First-principles data

cubic Rh(110) deposited on rhombohedral BiAlO3(11-20) by r²SCAN+rVV10 => shortest distance across the interface 1.96 Å, interface dipole (ID) -0.925 eV
Ge/Si0.5625Ge0.4375 on Si0.3125Ge0.6875(001) by HSE06 with spin–orbit coupling => Ec(Si0.5625Ge0.4375) - Ec(Ge) -0.341 eV, Ev(Ge) - Ev(Si0.5625Ge0.4375) 0.479 eV, calculated Eg(Ge) 0.699 eV, calculated Eg(Si0.5625Ge0.4375) 0.837 eV
tetragonal Sn(100) on an orthorhombic ScAlN2(100) [wurtzite (11-20)] substrate by r²SCAN+rVV10 with HSE06 band edges (remark: this method failed a lab check: a barrier's change between two metals on one substrate) => n-type Schottky barrier 2.33 eV, p-type Schottky barrier 1.88 eV
tetragonal TaO2(101) deposited on hexagonal Mg(0001), fit 2 by r²SCAN+rVV10 => interfacial work of separation 1.03 J/m², shortest distance across the interface 2.05 Å, work function of TaO2 minus that of Mg 0.405 eV
cubic Ag(111) deposited on cubic Mg2Sn(111) by r²SCAN+rVV10 => shortest distance across the interface 2.72 Å, interface dipole (ID) 1.52 eV
orthorhombic Si2N2O(010) deposited on rhombohedral InF3(0001) by r²SCAN+rVV10 => interfacial work of separation 1.76 J/m², shortest distance across the interface 1.61 Å, interface dipole (ID) 0.510 eV
tetragonal LaOBr(001) deposited on cubic GaAs(110) by r²SCAN+rVV10 => interfacial work of separation 0.171 J/m², shortest distance across the interface 3.47 Å, interface dipole (ID) -0.0341 eV
CdCl2/GaSe heterobilayer by r²SCAN+rVV10 with HSE06 band edges (remark: this method failed a lab check: barrier for holes) => Ev(GaSe) - Ev(CdCl2) 2.59 eV
Cu2WS4/HfS2 heterobilayer by r²SCAN+rVV10 with HSE06 band edges => Ec(Cu2WS4) - Ec(HfS2) 0.981 eV
MoxW1−xSe2 (x = 0.75)/GaTe heterobilayer by r²SCAN+rVV10 with HSE06 band edges (remark: this method failed a lab check: barrier for holes) => Ev(GaTe) - Ev(Mo0.75W0.25Se2) -0.130 eV
cubic Cu(111) deposited on trigonal Ho2O2Se(0001) by r²SCAN+rVV10 => shortest distance across the interface 2.10 Å, interface dipole (ID) 1.35 eV
LaSi on AlGaAs2(110) by r2SCAN => interfacial energy -0.612 J/m²
TaSi2 on SiGe(110) by r²SCAN with HSE06 band edges => n-type Schottky barrier 0.734 eV, p-type Schottky barrier 0.300 eV
Pm-3m FeCo(110) on Fm-3m Ba2MgWO6(110) by r²SCAN+rVV10 (remark: this method failed a lab check: work of separation) => interfacial work of separation 1.49 J/m²
Pm2Si2Y (space group P4/mbm), (221) surface plane by r2SCAN => γ_surf 1.30 J/m²
CdBr2/SnSe2 heterobilayer by HSE06 with r²SCAN's spin-orbit shift => calculated Eg(SnSe2) 1.45 eV, calculated Eg(CdBr2) 4.38 eV
monoclinic TaSb2(001) on a hexagonal ZnO(11-20) substrate by r²SCAN+rVV10 with HSE06 band edges (remark: this method failed a lab check: a barrier's change between two metals on one substrate) => n-type Schottky barrier -0.0313 eV, p-type Schottky barrier 2.55 eV
R-3m Ba2NF(0001) on P2/c GdTaO4(010) by r²SCAN+rVV10 with HSE06 band edges (remark: 4f levels left out) => Ev(Ba2NF) - Ev(GdTaO4) 3.83 eV, Ec(Ba2NF) - Ec(GdTaO4) 0.0631 eV
Im-3m Ta(110) on Pnma GeS(100) by r²SCAN+rVV10 with HSE06 band edges (remark: this method failed a lab check: a barrier's change between two metals on one substrate) => n-type Schottky barrier 1.61 eV, p-type Schottky barrier 0.0788 eV
rhombohedral RbErS2(0001) with a cubic SrF2(111) overlayer by r²SCAN+rVV10 with HSE06 band edges (remark: 4f levels left out) => Ev(SrF2) - Ev(RbErS2) -7.24 eV, Ec(SrF2) - Ec(RbErS2) -1.33 eV
fcc aluminium, partner: sapphire(0001) by PBEsol => Wad on α-Al2O3(0001) (PBEsol) 0.76 J/m²
hexagonal WSe2(0001) with a tetragonal SnF4(001) overlayer by r²SCAN+rVV10 with HSE06 band edges => Ev(SnF4) - Ev(WSe2) -5.78 eV, Ec(SnF4) - Ec(WSe2) -1.65 eV
orthorhombic YGe3(010) on a cubic BP(100) substrate by r²SCAN+rVV10 with HSE06 band edges (remark: this method failed a lab check: a barrier's change between two metals on one substrate) => n-type Schottky barrier 1.59 eV, p-type Schottky barrier 0.364 eV
monoclinic Ga2O3(100) with an orthorhombic BaPdS2(110) overlayer by r²SCAN+rVV10 with HSE06 band edges => Ev(BaPdS2) - Ev(Ga2O3) 3.36 eV, Ec(BaPdS2) - Ec(Ga2O3) 0.393 eV